SiH3(NMe2) adsorbed on bare Ir(111), coverage 0.98 per nm², reacted: split into SiC2H6N (on Ir) and 3 × H (on Ir), 3 Si-H bonds opened by rev-vdW-DF2 → shortest bond length between an Si atom of the adsorbate and an Ir atom of the surface 2.31 angstrom
SiH3 adsorbed on Si-terminated IrSi(011) (axes b < a < c) precovered with 3.2 (Cp) per nm², 1.57 nm² cell by rev-vdW-DF2 → closest Si(ads)–Ir(surf) contact 2.34 angstrom, closest H(ads)–Ir(surf) contact 1.72 angstrom, longest Si-H bond length in the adsorbate 1.78 angstrom